Simulation summary

Formula & Symmetry & System & Method & Remark & Defect–dislocation interaction energy, attraction counted as positive, Fermi energy 0.17 eV above the valence band edge [eV] & Defect–dislocation interaction energy, attraction counted as positive, Fermi energy 1.08 eV above the valence band edge [eV] \\
\hline
gallium arsenide & F$\bar{4}$3m & interstitial Li atom at the As-type core of a perfect 60-degree dislocation, Burgers vector 1/2⟨110⟩, line along ⟨110⟩, glide plane (111), core structure: glide set, with a 5/7 ring and a single period, one defect per 16.0 Å of line & HSE06 on r2SCAN geometries & the same calculation in r2SCAN missed its lab check in Si; includes the potential of a charged line, which depends on the cell & 0.65 & 0.65 \\